Calculated properties

| crystal | space group | functional | result |
|---|---|---|---|
| Cu<sub>3</sub>La<sub>2</sub>Ge<sub>5</sub> | Ibam | r2SCAN | average net Bader charge per La atom 1.54 e; average net Bader charge per Cu atom -0.25 e; average net Bader charge per Ge atom -0.47 e |
| LaPO | Cmcm | r2SCAN | La-site V<sub>zz</sub> 6.88 ×10²¹ V/m²; asymmetry parameter η of the La EFG tensor 0.33; magnitude of C<sub>Q</sub>(La) 34.3 MHz; highest ν<sub>NQR</sub>(La) 7.26 MHz; P-site V<sub>zz</sub> 9.71 ×10²¹ V/m²; asymmetry parameter η of the P EFG tensor 0.23 |
| MgCo<sub>3</sub>O<sub>13</sub>P<sub>3</sub> | P-1 | r2SCAN+U | Mg-site V<sub>zz</sub> -2.10 ×10²¹ V/m²; asymmetry parameter η of the Mg EFG tensor 0.49; magnitude of C<sub>Q</sub>(Mg) 10.1 MHz; highest ν<sub>NQR</sub>(Mg) 2.91 MHz |
| KTlPbS2 | C2/m | r2SCAN+rVV10 | K-site V<sub>zz</sub> 2.24 ×10²¹ V/m²; asymmetry parameter η of the K EFG tensor 0.89; magnitude of C<sub>Q</sub>(K) 3.27 MHz; highest ν<sub>NQR</sub>(K) 1.84 MHz; Tl-site V<sub>zz</sub> -43.2 ×10²¹ V/m²; asymmetry parameter η of the Tl EFG tensor 1 |
| La4CuIn12 | Im-3m | r2SCAN | unscreened free-electron (Drude) plasma energy 3.70 eV; energy of the lowest-lying plasmon 11.73 eV; quasi-static Q<sub>LSPR</sub> (−ε<sub>1</sub>/ε<sub>2</sub>) at 633 nm 0.86; fraction of incident sunlight absorbed by an opaque specimen 29 %; visible light transmittance of a 10 nm film 24 %; mean interband ε″ (800–2500 nm) 58 |
| hauerite (MnS<sub>2</sub>) | - | r2SCAN | average Bader volume of Mn 11.6 Å^3; average Bader volume of S 22.0 Å^3 |
| Cr<sub>4</sub>AlCoS<sub>8</sub> | F-43m | r2SCAN | centre of gravity of the occupied S 3p states with respect to the top of the valence band -4.15 eV |
| PdIr<sub>3</sub>Mg<sub>2</sub>Si<sub>4</sub> | P-4m2 | r2SCAN | width of the hyperbolic region 0.00 eV; mean interband ε″ (800–2500 nm) 42 |
| CoCsHP<sub>3</sub>O<sub>10</sub> | C2 | r2SCAN+U | average Bader volume of Cs 38.1 Å^3; average Bader volume of Co 7.5 Å^3; average Bader volume of H 1.1 Å^3; average Bader volume of P 2.9 Å^3; average Bader volume of O 16.6 Å^3 |
| RuCuO<sub>4</sub> | I4<sub>1</sub>/a | r2SCAN+U+rVV10 | imaginary part of the interband dielectric function at 3 eV 7.0; imaginary part of the interband dielectric function at 5 eV 4.0 |
| Mn<sub>2</sub>P<sub>3</sub> | C2/m | r2SCAN | ρλ along the worst axis 103 ×10⁻¹⁶ Ω m² |
| Ba2OAtF | C2/m | r2SCAN with spin–orbit coupling | SOC-induced valence-band spin splitting 0.00 meV; valence-band linear Rashba/Dresselhaus spin-splitting coefficient 0.00 eV Å; energy separation of the spin-split conduction bands 0.00 meV; spin-splitting strength α in the conduction band 0.00 eV Å |
| Zn<sub>5</sub>Ni<sub>5</sub>Sr<sub>2</sub> | Pmmm | r2SCAN | reflectance at 450 nm 49 %; reflectance at 550 nm 55 %; reflectance at 633 nm 62 %; reflectance at 650 nm 64 % |
| Ru<sub>5</sub>NbZr<sub>2</sub>B<sub>2</sub> | P4/mbm | r2SCAN | unscreened free-electron (Drude) plasma energy 2.87 eV; lowest of the three principal unscreened plasma energies 2.82 eV; energy of the lowest-lying plasmon 23.40 eV; fraction of incident sunlight absorbed by an opaque specimen 46 %; visible light transmittance of a 10 nm film 13 %; width of the hyperbolic region 0.00 eV |
| BeBiRbS<sub>3</sub> | P2<sub>1</sub>/m | r2SCAN+rVV10 | VB1–VB2 splitting 0.09 eV |
| LaAt3 | Cmcm | r2SCAN+rVV10 | ΔE<sub>f</sub> -1.49 eV per atom |
| ZrPbO<sub>4</sub> | I4<sub>1</sub>md | r2SCAN | elastic stiffness constant C<sub>11</sub> 350 GPa; elastic stiffness constant C<sub>12</sub> 10.3 GPa; elastic stiffness constant C<sub>13</sub> 145 GPa; elastic stiffness constant C<sub>33</sub> 337 GPa; elastic stiffness constant C<sub>44</sub> 72.9 GPa; elastic stiffness constant C<sub>66</sub> 28.1 GPa |
| SrMg5Al2 | Immm | r2SCAN | L* 87; CIELAB a* 0.00; CIELAB b* -2; chroma (C*<sub>ab</sub>) 2 |
| Sn<sub>3</sub>Pd<sub>12</sub>Ta | P4/mmm | r2SCAN | volume per atom 15.8 A^3/atom |
| LaPt3B | Imma | r2SCAN | plasma energy ħω_p 2.77 eV; Fermi velocity v<sub>F</sub> (rms) 2.86 ×10⁵ m/s; λ × ρ<sub>0</sub> 22.7 ×10⁻¹⁶ Ω m²; lowest plasma frequency ω<sub>p</sub> 2.41 eV; plasma frequency along the direction where it is highest 2.97 eV; resistivity–mean free path product along the best axis 17.8 ×10⁻¹⁶ Ω m² |
| MoSrSbO<sub>6</sub> | P-31c | r2SCAN+U | net spin moment 0.00 μB/atom |
| MoBa<sub>2</sub>N<sub>3</sub> | P-1 | r2SCAN shifted to the HSE06 gap | RI at 589 nm (vibration direction 28° from a) 2.70; n (λ = 589 nm, E at 44° to b) 2.87; n at 589 nm along the indicatrix axis 46° from the crystallographic c axis 3.11 |
| BaBePO<sub>4</sub>F | Cc | r2SCAN | F 2p electron count per atom (filled states) 5.7; centre of gravity of the occupied F 2p states with respect to the top of the valence band -2.81 eV |
| Ba2ZnTeS5 | Cmc21 | r2SCAN+rVV10 shifted to the HSE06 gap | n(0) 2.81; ε<sub>inf</sub> 7.90; RI at 589 nm 3.23; double refraction at long wavelengths 0.265; Δn(589 nm) 0.558; energy at which direct absorption first reaches 1 per micrometre 1.79 eV |
| InNi<sub>6</sub>As | P4/mmm | r2SCAN | abs. cross section per particle volume (small sphere in water, 400–700 nm) 20 μm²/μm³; abs. cross section per particle volume (small sphere in water, 700–1350 nm) 2.7 μm²/μm³ |
| Ba2MgIn3 | Cm | r2SCAN | plasma energy ħω_p 2.61 eV; Fermi velocity v<sub>F</sub> (rms) 4.33 ×10⁵ m/s; λ × ρ<sub>0</sub> 32.6 ×10⁻¹⁶ Ω m²; lowest plasma frequency ω<sub>p</sub> 2.28 eV; plasma frequency along the direction where it is highest 3.02 eV; resistivity–mean free path product along the best axis 24.7 ×10⁻¹⁶ Ω m² |
| BiIn<sub>2</sub>Ag<sub>2</sub> | P4/mbm | r2SCAN | N(E<sub>F</sub>) with SOC 0.36 per eV per atom |
| CrWTa<sub>2</sub> | Fm-3m | r2SCAN | average Bader volume of Ta 15.5 Å^3; average Bader volume of W 20.1 Å^3; average Bader volume of Cr 12.9 Å^3 |
| IrCoMnTa | Pmmm | r2SCAN | absolute value of the spin moment μ<sub>S</sub> at the Mn site (SOC included) 3.78 μ_B; absolute value of the spin moment μ<sub>S</sub> at the Co site (SOC included) 1.70 μ_B; absolute value of the spin moment μ<sub>S</sub> at the Ir site (SOC included) 0.41 μ_B; net spin moment with SOC 5.73 μB per formula unit |
| Mn<sub>2</sub>LaSiC | Cmcm | r2SCAN | N_5d(E<sub>F</sub>) of La in states/(eV·La atom) 0.31; N_4f(E<sub>F</sub>) of La in states/(eV·La atom) 0.055; N_3d(E<sub>F</sub>) of Mn in states/(eV·Mn atom) 0.55; N_3p(E<sub>F</sub>) of Si in states/(eV·Si atom) 0.20; N_2p(E<sub>F</sub>) of C in states/(eV·C atom) 0.20 |
| Cr<sub>2</sub>ScYB<sub>8</sub> | Pmc2<sub>1</sub> | r2SCAN | ΔE<sub>f</sub> -0.71 eV per atom |
| PbOsF7 | P-1 | r2SCAN+rVV10 | absolute value of the spin moment μ<sub>S</sub> at the Os site (SOC included) 1.35 μ_B |